First-principles data

unsupported w-GaN(11-20) film (P6_3mc, 10 cation layers), adsorbate density 3 H2O/29 Å² on each face
functional: r²SCAN+rVV10
remark: not checked against measurements
mean bond length of NH bound to 3 cations (inside the film): 1.95 Å
mean Bader charge of NH bound to 3 cations (inside the film): -1.09 e